NiFe (space group R-3m, no. 166) (lattice fixed to that of FePd) was studied in revTPSS, where its calculated band gap equals 0.00 eV. tetragonal TiPbO<sub>3</sub> (ε<sub>biax</sub> = +2% in the (001) plane) was studied in PBEsol (remark: doubtful), where its lattice constant c equals 4.022 Å, its density equals 8.008 g/cm³, its longest distance from Pb to its first shell of neighbours equals 2.822 Å and its strain normal to the (001) plane equals -4.008 %. Measurements on unstrained TiPbO3 (P4mm) find a density of 7.72 g/cm³ (ceramic). Measurements on unstrained TiPbO3 (tetragonal perovskite, P4mm) find a = 3.904, c = 4.15 Å (298 K). Within PBE0@PBE, MgGeO2 (space group P4mm) is found to have a calculated smallest direct gap of 3.580 eV. WS<sub>2</sub> (space group Pa-3, no. 205) (at 3 gigapascals) was studied in PBEsol, where its calculated band gap equals 0.00 eV. As measured, WS2 (P63/mmc) at ambient pressure has a band gap of 1.4 eV (indirect, bulk). CdMgHF<sub>3</sub> (space group Cmcm, no. 63) was studied in PBEsol (remark: doubtful), where its hole mass (harmonic mean over directions) equals 2.291 m_e. Within PBE, rock-salt NaF (space group Fm-3m) (-2% uniaxial strain along [110]) is found to have an energy relative to the unstrained cell of 1.377 meV/atom and a uniaxial stress, positive in tension of -1.470 GPa. Ga<sub>5</sub>N<sub>2</sub>Sb<sub>3</sub> (space group Imm2, no. 44) (at 3 gigapascals) was studied in PET-OMat-S (machine-learned potential), where its volume equals 18.7 Å³/atom. A sheet of SnTiSe<sub>4</sub> (in-plane ε<sub>xx</sub> = ε<sub>yy</sub> = +1.5%) was studied in PBEsol, where its work function equals 5.78 eV. Within vdW-DF-C09, Cu<sub>3</sub>Ni<sub>2</sub>Co (space group Cm, no. 8) (remark: doubtful: it includes the strain energy of another functional's geometry) is found to have an energy of formation of 0.16 eV/atom. BiKTe<sub>2</sub> (space group R-3m, no. 166) ((0001) plane strained biaxially by +1.6%, remaining dimensions unchanged) was studied in PBE (remark: doubtful), where its static permittivity equals 38.9. Within PBE, InSb (space group Pmmn) (-3% uniaxial strain along [010], other dimensions held) is found to have a density of states within about 0.2 eV of the Fermi level of 0.418 states/eV per atom, a mean Fermi velocity of 10.77 10⁵ m/s and a uniaxial stress, positive in tension of -3.219 GPa. Within r²SCAN, Mg4GeSiO8 (space group F-43m) (on the lattice of Mg4PbSiO8) is found to have a calculated band gap of 3.87 eV. Within GW (G₀W₀@PBE), TaAlO<sub>4</sub> (space group P-4m2, no. 115) (at 12 gigapascals) is found to have a calculated band gap of 4.77 eV. Cu2MgSnS4 (space group P-3m1) (at 6 GPa) was studied in PBE, where its change in volume equals -11.94 %. GaIn<sub>3</sub>O<sub>6</sub> (space group R3, no. 146) (+4.5% shear, axes [11-20] and [0001]) was studied in PBE, where its energy relative to the unstrained cell equals 4.595 meV/atom and its shear stress equals 2.615 GPa. CoIrSi<sub>2</sub> (space group P2<sub>1</sub>, no. 4) (ε<sub>biax</sub> = +0.5% in the (001) plane) was studied in PBEsol, where its lattice constant a equals 4.585 Å, its lattice constant b equals 4.617 Å, its lattice constant c equals 4.551 Å, its density equals 10.59 g/cm³, its mean distance to the nearest neighbour equals 2.356 Å and its shortest distance from Co to its first shell of neighbours equals 2.322 Å.